Simulation summary

Within r²SCAN+rVV10, the band of the rock of CH2 bonded to C and Si (mixed with the symmetric Si-O stretch of O bonded to C and Si; 2 modes per cell) at the reacting site after the step Si-H* + Si(nPr)(OMe)3 → Si-Si(nPr)(OMe)2* + MeOH on H-terminated Si(100)-(2×1) (one H per dimer atom) (1.2 nm² cell) (remark: the product may have lower forms) is found to have a share of the named motion in the band of 33 %.
Within LAK on r²SCAN geometries, a Ga atom (bonded to 4 O; 2.80 Å from the defect) at interstitial H (charge +1; as a hydroxyl; nearest metals Zn at 2.4 Å, Ga at 2.5 Å, Ga at 2.8 Å, Ga at 2.8 Å and Ga at 2.9 Å) in amorphous Ga-Zn-O with Ga:Zn = 2:1 (remark: such values missed their lab check; a learned potential made the glass; includes a lasting rearrangement of the glass) is found to have a quadrupole coupling C_Q of ⁷¹Ga of 17.5 MHz.
a single Ni adatom on Nb(100) was studied in r²SCAN+rVV10 (remark: this method missed its lab check on metal adatoms), where its adsorption energy from the free atom (negative if bound) equals -4.953 eV.
A pair made of a gallium substitutional on germanium and an aluminum substitutional on germanium ($\mathrm{Ga_{Ge}}$–$\mathrm{Al_{Ge}}$) in argutite (GeO$_2$) (charge 0, spin 1, about Cs symmetry, nucleus: O with 1 Ge at 1.95 Å, 1 Al at 2.00 Å and 1 Ga at 2.06 Å, with the most spin) was studied in r²SCAN on HSE06 geometries, where its quadrupole coupling eQVzz/h of ¹⁷O equals -9.82 MHz and its net spin on the atom (in its Voronoi cell) equals 0.724 electrons.
The recoil ejection of Si from the surface of SiO$_2$(101) (α-cristobalite) with a surface Cl density of 4.9 nm⁻² (kick along the outward normal to the Si atom, which has 4 Si-O bonds to the surface and lies 3.37 Å below the highest atom, 1.63 nm² cell at 0 K, one trajectory after a recoil of 28.59 eV, the departing fragment being the kicked atoms with any ligands that hung on them, less any that have broken away) was studied in r²SCAN molecular dynamics, where its force pulling the departing fragment back (at 3.95 fs) equals 13.54 eV/Å, its force pulling the departing fragment back (at 8.39 fs) equals 5.23 eV/Å, its force pulling the departing fragment back (at 13.17 fs) equals 6.56 eV/Å, its force pulling the departing fragment back (at 17.52 fs) equals 8.04 eV/Å, its force pulling the departing fragment back (at 23.6 fs) equals 6.95 eV/Å and its force pulling the departing fragment back (at 31.13 fs) equals 4.21 eV/Å.
Within DLPNO-CCSD(T)/CBS//B3LYP-D4 plus ωB97M-V/SMD solvation, the aqueous reaction NH2OH + SiH2(OH)(GeH3) → SiH2(OH)(ONH2) + GeH4 (undissociated molecules at 1 mol/L in pure water, no explicit solvent) (remark: checked against only a few measurements) is found to have a Gibbs energy of reaction at 25 °C of -88.3 kJ/mol.
Within r²SCAN ΔSCF on r²SCAN+rVV10 geometries, a C atom (bonded to 3 H and C) of intact adsorbed Pt(MeCp)Me3 on clean W(110) (coverage 0.88 per nm²) (remark: its lab check passed, but had no case like this; partly dissociated, with a bond stretched by over 18%; at best metastable, as a reacted form is lower) is found to have a core-level C 1s binding energy (from the Fermi level, calibrated to one measured line) of 284.85 eV.
AlSb (F-43m) with a substitutional silicon concentration of 1.1×10²¹ cm⁻³ (6.25% of the antimony sublattice) (periodic array of neutral dopants, at the undoped r2SCAN+rVV10 lattice, no spin-orbit coupling) was studied in r2SCAN meta-GGA (remark: not checked against measurements), where its energy of the conduction valley at L relative to the band edge (undoped host) equals 0.229 eV, its change on doping in the energy of the conduction valley at L relative to the band edge equals 0.001 eV, its energy of the conduction valley at Γ relative to the band edge (undoped host) equals 0.626 eV and its change on doping in the energy of the conduction valley at Γ relative to the band edge equals -0.004 eV.
Within r2SCAN meta-GGA, an O vacancy with added H near the interface of monoclinic HfO2(001) on amorphous SiO2 (0.8 Å into the monoclinic HfO2 from interface 2) (remark: one site in one model; a metastable level in HSE06; the passivant doesn't stay bonded at the defect; includes a wider rearrangement of the stack; the same calculation in HSE06 missed its lab check) is found to have a transition level above valence band of monoclinic HfO2 (+2/+1) of 1.35 eV.
substitutional C_Si at the coincidence-site interface of C54-structure TiSi$_2$(001) with TiN(111) terminated by N (most stable site, one solute atom per 1.38 nm², matched at 7:19 surface cells, rotated by 4.2°, TiN strained by -3.1% and -3.6%, with a the shortest axis and c the longest) was studied in r2SCAN meta-GGA (remark: an idealized interface, with no sites tried inside the TiN), where its shortest C-Si distance from the solute equals 1.85 Å, its shortest C-Ti distance from the solute equals 2.38 Å, its Bader charge of the C solute equals -2.69 e and its Voronoi volume of the C solute equals 11.1 Å³.
Mn on Mg's site in rutile MgF2 (space group P42/mnm) was studied in r²SCAN with HSE06 band edges (remark: less sure for a partly filled d or f shell; an unsure finite-size correction; the host's gap may be too narrow; this method missed its lab check), where its transition level above valence band (+2/+1) equals 1.71 eV and its transition level below conduction band (+2/+1) equals 7.76 eV.
Within rev-vdW-DF2//r²SCAN+rVV10, the etch step *OH + *OH → *O + H2O(g) (H2O forming from OH and a neighbouring OH; once the site has reacted with 2 HCl) on tetragonal SrTiO$_3$(001) (clean, TiO$_2$-terminated) (1.21 nm² cell) (remark: not checked against measurements; a better way to the gas may need less) is found to have a desorption energy of the gaseous product of 1.08 eV.
Within r2SCAN meta-GGA, a pair made of a sulfur vacancy and a nitrogen substitutional on sulfur ($\mathrm{V_{S}}$–$\mathrm{N_{S}}$) in molybdenite (MoS$_2$) (space group P6$_3$/mmc) (2H polytype, at the measured lattice, charge 0, Cs but nearly C3v symmetry) is found to have a mean distance from N to 3 Mo neighbours (for the defect's N) of 1.934 Å and a net spin moment of 1 μB.
the B(NH$_2$)$_2$–NHB(NH$_2$)$_2$ cluster model of boron nitride with its B–N bond cleaved by HF in aqueous solution (3 further explicit waters, etchant at 1 mol/L, associative path) was studied in DLPNO-CCSD(T)/CBS//B3LYP-D4 plus ωB97M-V/SMD solvation (remark: this method missed its lab check; the change with temperature is unreliable; probably overstates the barrier, as another protonated group would leave first), where its log10 of the Eyring rate per bond in s⁻¹ (80 °C, 1 mol/L of etchant) equals 4.9.
Interstitial C next to a vacancy of Al in Al8Mo3 (space group C2/m) (vacancy on the 4i Al site whose nearest neighbor is Al at 2.65 Å, cell with β = 101°) was studied in PBEsol + defect scattering theory (remark: not checked against measurements; only the initial slope, as a whole at.% may add far less; may not be converged with the cell's size), where its residual resistivity in the dilute limit (averaged over directions) equals 1960 μΩ cm per at.%.
Within HSE06 ΔSCF on r²SCAN geometries, an O atom (neighbours Zn at 1.95 Å (which has 4 O), Zn at 2.00 Å (5 O), In at 2.20 Å (6 O), In at 2.35 Å (6 O)) in amorphous In-Zn-O with In:Zn = 1:1 (defect-free, quenched sample 6) (remark: not checked against measurements; a learned potential made the glass) is found to have a core-level O 1s binding-energy shift (relative to its element's mean in the defect-free film) of -0.27 eV.
the gas-phase abstraction Si(CH3)3(N(CH3)2) + Br → Si(CH3)3(N(CH2)(CH3)) + HBr was studied in collision-limit rate theory on PW6B95-D3(BJ)//ωB97X-D3(BJ) (remark: no saddle was found, and the real rate may be far lower), where its log10 of an upper bound on the rate constant in cm³ molecule⁻¹ s⁻¹ (100 °C, high-pressure limit) equals -9.6, its log10 of an upper bound on the rate constant in cm³ molecule⁻¹ s⁻¹ (200 °C, high-pressure limit) equals -9.5, its log10 of an upper bound on the rate constant in cm³ molecule⁻¹ s⁻¹ (300 °C, high-pressure limit) equals -9.4 and its log10 of an upper bound on the rate constant in cm³ molecule⁻¹ s⁻¹ (400 °C, high-pressure limit) equals -9.4.
Within transition-state theory on PBEsol with r²SCAN+rVV10's prefactor, a Nb adatom on Au(111) (remark: the same calculation in r2SCAN+rVV10 missed its lab check on barriers; the adatom is metastable, as it's lower once it enters or rearranges the surface; only a scale, as the barrier is under 3 kT) is found to have a rate per path of hopping in the easiest direction (25 °C) of 3.8e+11 s⁻¹, a rate per path of hopping in the easiest direction (100 °C) of 5.9e+11 s⁻¹, a rate per path of hopping in the easiest direction (250 °C) of 9.7e+11 s⁻¹ and a rate per path of hopping in the easiest direction (400 °C) of 1.3e+12 s⁻¹.
Within HSE06 on r²SCAN geometries, CdTe (F-43m) with P replacing 6.25% of the Te atoms (9.0×10²⁰ cm⁻³) (periodic array of neutral dopants, at the undoped r2SCAN+rVV10 lattice, no spin-orbit coupling) (remark: not checked against measurements) is found to have a band velocity relative to the undoped band's (corrected for the array's band folding, at the Fermi surface) of 1, a spectral weight kept by the unfolded band (at the Fermi surface) of 91 %, a share of the band on P (at the Fermi surface) of 7.9 % and a share of the band on the replaced atom before doping (at the Fermi surface) of 5.3 %.
Within r²SCAN+rVV10, the etch step CF3I(g) → CF3 (near the surface, with no covalent bond to it) + I (on 2 Ni) (CF3I breaking its C-I bond) on bare NiO(100) (1.38 nm² cell) (remark: not checked against measurements; no Hubbard U; other bonds change too) is found to have an energy of the same dissociation (from the separated reactants to its lowest product found, which may be bonded otherwise than in the equation) of -1.86 eV.
polar orthorhombic (Pca21) Hf$_{0.5}$Zr$_{0.5}$O$_2$ with La on 6.25% of the cation sites and W on 3.12% of the cation sites (stress-free, one quasi-random Zr15Hf14La2WO64 cell) was studied in DFT (PBEsol) (remark: not checked against measurements), where its calculated band gap (counting any defect levels) equals 2.61 eV.
an antiparallel bilayer of GaSe-type AlSe on ZrS2 midway between AbC AccA and AbC BaaB stacking (sites lettered from the bottom, anions in capitals, strained to a common lattice) was studied in optB86b-vdW (remark: not checked against measurements), where its electrostatic potential step (vacuum above minus below) equals 89.8 mV.
A recoiling Te atom in Sb$_2$Te$_3$ (tetradymite structure, bonded to 3 Sb, 140-atom cell at 0 K, at r2SCAN+rVV10's lattice, kicked about 3° off [10-10], 64° from pointing at a bonded neighbour, on a line that passes 1.8 Å from the Sb atom 4.9 Å ahead, one trajectory after a recoil of 8.29 eV) was studied in r²SCAN molecular dynamics, where its number of vacant Sb sites left equals 0.00, its number of vacant Te sites left equals 1, its number of atoms left out of place (interstitial, shifted or on another element's site) equals 2, its number of atoms that took a like atom's site equals 0.00 and its final distance of the struck atom from its site equals 3.6 Å.
Within HSE06 on r²SCAN geometries, an O atom (bonded to 2 In and 2 Zn at 1.95 to 2.49 Å) in amorphous In-Zn oxide (In:Zn = 1:5) (defect-free, quenched sample 6) (remark: such values missed their lab check; a learned potential made the glass; the sign means little, as η is near 1) is found to have a quadrupole coupling C_Q of ¹⁷O of -2.02 MHz.
the reaction Ir(EtCp)(cod)* → Ir(cod)* + (EtCp)* on Ir(111) precovered with 3.7 CO per nm² (1.61 nm² cell, cod: 1,5-cyclooctadiene) was studied in harmonic transition-state theory on optB88-vdW//rev-vdW-DF2 (remark: the same calculation in rev-vdW-DF2 missed its lab check on clean surfaces' barriers; the barrier may be too high, as the path starts above the reactants' lowest state; any barrier to entering the layer is left out; DFT didn't follow the whole path; may be too fast, as any rise to the separated fragments isn't counted), where its log10 of the reaction probability per collision from the gas (300 °C, if the layer doesn't block it) equals -0.7.
gaseous AlCl3(OH2) (name: aquatrichloroaluminium) was studied in binary-encounter-Bethe (BEB) theory on G0W0 levels//ωB97X-D3(BJ) (remark: not checked against measurements), where its total electron-impact ionization cross section at 100 eV equals 14.5 Å², its total electron-impact ionization cross section at 200 eV equals 11.2 Å², its total electron-impact ionization cross section at 500 eV equals 6.46 Å² and its total electron-impact ionization cross section at 1000 eV equals 3.88 Å².
O_i near the SiO$_2$/Si$_3$N$_4$ interface (3.0 Å into the amorphous SiO2 from interface 1, bonded to 2 Si at charge 0, bonded to 2 Si at charge -2) was studied in HSE06 hybrid DFT (remark: one site in one model; its depth differs with its charge; this method missed its lab check), where its isotropic O-17 hyperfine coupling of the atom with the most spin (charge state -1) equals -45.9 MHz.
A Ga atom (bonded to 3 N at 2.01 to 2.03 Å; 1.8 Å from the defect's centre; 5.8 Å into the Al0.25Ga0.75N from the interface at the metal face (0001) of Al0.25Ga0.75N) at an N vacancy (charge 0; spin moment 1 μB; 5.8 Å into the Al0.25Ga0.75N from the interface at the N face (000-1) of Al0.25Ga0.75N) in a stack of Al$_{0.25}$Ga$_{0.75}$N capped with Si$_3$N$_4$ on its polar surfaces was studied in r²SCAN ΔSCF on HSE06 geometries (remark: atoms' shifts narrowly missed their lab check; one small model of the interface; the mean of any spin-split line), where its core-level Ga 2p binding-energy shift (relative to the mean line inside the Al0.25Ga0.75N without the defect) equals -0.71 eV.
Silver on a lattice site ($\mathrm{Ag_{Ge}}$) in Ge (in its lowest form at each charge) was studied in HSE06 hybrid DFT (remark: the spin is unsure), where its lowest principal value of the elastic dipole (positive if it expands the crystal) (charge -1, Fermi level at the valence band top) equals -5.1 eV, its middle principal value of the elastic dipole (positive if it expands the crystal) (charge -1, Fermi level at the valence band top) equals 6.4 eV and its highest principal value of the elastic dipole (positive if it expands the crystal) (charge -1, Fermi level at the valence band top) equals 6.4 eV.
Within r²SCAN+rVV10, the ligand transfer F* + HCOOH → HCOO* + HF, which hands HCOO to a top Ga atom (originally bonded to 5 F) on 5-fold site on the GaF$_3$(01$\bar{1}$2) surface (2.01 nm² cell) is found to have a Bader charge of the reacting F atom at the transition state of -0.74 e and a Bader charge of the reacting H atom at the transition state of 0.73 e.
an interstitial N atom close to the interface between SiO$_2$ and Si(001) (model no. 2) (1.3 Å into the Si from interface 1, bonded to 3 Si at charge +1, bonded to 3 Si at charge -1) was studied in HISS (remark: one site in one model; includes a wider rearrangement of the stack; the defect moves or rebonds away from this site; the same calculation in HSE06 missed its lab check), where its effective correlation energy U (charge 0) equals 0.08 eV.
Within PBEsol on r²SCAN geometries, Co migration by the vacancy mechanism in RhSi (space group Pnma) (on Rh's site, paired with a vacancy of Rh, axes b < a < c) (remark: not checked against measurements; an upper bound; activation energies built on it missed their lab check) is found to have a migration barrier (along [010]) of 3.05 eV, a upper bound on the migration barrier (within the (001) plane) of 3.05 eV, a upper bound on the migration barrier (in all three dimensions) of 3.29 eV and a top of the highest hop in which the guest moves (above the lowest guest-vacancy pair) of 3.24 eV.